First-principles data

We ran PBE+D4 on Al2NAs [P3m1] (remark: doubtful: the k-mesh, or the interpolation on it, may be too coarse) and found that its density of states N(E) averaged over approximately E_F ± 0.2 eV is 0.248 states/eV per atom.
When ZrPdSi2 [Pmc21] is calculated with PBEsol, the density of states N(E) averaged over approximately E_F ± 0.2 eV is 0.373 states/eV per atom.
When LiIn [Pm-3m] is calculated with PBE (remark: doubtful), the density of states N(E) averaged over approximately E_F ± 0.2 eV is 0.316 states/eV per atom and the mean Fermi speed is 12.18 10⁵ m/s.
We ran r²SCAN on rock-salt InSb [Fm-3m] (+1.5% biaxial strain in the (001) plane, other dimensions held) and found that its density of states N(E) averaged over approximately E_F ± 0.2 eV is 0.628 states/eV per atom, its mean Fermi speed is 9.608 10⁵ m/s, its ΔE vs. the undeformed cell is 5.106 meV/atom and its average in-plane normal stress (+ tensile, − compressive) is 1.816 GPa.